DFT results

formula & space group & system & functional & remark & electron affinity χ [eV] \\
\hline
orthorhombic YScInN$_3$ & Pmmn, No. 59 & (010) surface, 11.8 Å slab & HISS & - & 1.79 \\
trigonal Cs$_2$KI$_3$ & P$\bar{3}$m1, No. 164 & (11$\bar{2}$0) surface, 10.5 Å slab & LDA & - & 1.37 \\
rhombohedral YAgOSe & R$\bar{3}$m, No. 166 & (11$\bar{2}$0) surface, 5.9 Å slab & HISS & doubtful: the cells may differ in a second way, such as a distortion that only some of them made, so their differences needn't come from the stated change & 2.94 \\
NaAcTe$_2$ & - & thin film exposing the (11$\bar{2}$0) face, slab thickness ca. 9 Å, Miller indices {110} in the underlying cubic lattice, Sb substitution at the outermost Ac positions & HSE & - & 3.78 \\
orthorhombic Cu$_2$SnS$_3$ & Imm2, No. 44 & (010) surface, 17.1 Å slab & r²SCAN+SOC & - & 4.82 \\
monoclinic HfSn$_3$S$_5$Se$_3$ & Pm, No. 6 & 2D form, 1-layer slab & HISS & - & 5.56 \\
Nb2Mo2S3Se5 & Cm & sheet, 2 layers & MS-B86bl & doubtful & 5.56 \\
orthorhombic Ag$_2$SiSe$_3$ & Cmc2$_1$, No. 36 & (100) surface, 12.0 Å slab & LAK & - & 3.82 \\
tetragonal HfS & I4$_1$md, No. 109 & (110) surface, 17.9 Å slab & HISS & - & 2.54 \\
CaI$_2$ & - & selenium-for-iodine substitution in a sheet, substitution level 1/24 & r²SCAN+rVV10 & - & 5.86 \\
ScOI & - & sheet & TASK & - & 3.30 \\
tetragonal TiGeO$_4$ & I$\bar{4}$m2, No. 119 & (100) surface, 9.3 Å slab & LDA & - & 4.81 \\
monoclinic La$_2$CoMnO$_6$ & P2$_1$/c, No. 14 & (010) surface, 5.4 Å slab & r²SCAN & - & 4.83 \\
double perovskite Sr$_2$YTaO$_6$ & - & (010) surface, 5.9 Å slab & LDA & - & 1.56 \\
tetragonal BaAlSiF & P4/nmm, No. 129 & (100) surface, 12.6 Å slab & HISS & - & 3.05 \\
orthorhombic KZrF$_5$ & Immm, No. 71 & (001) surface, 4.6 Å slab & vdW-DF2 & - & 3.58 \\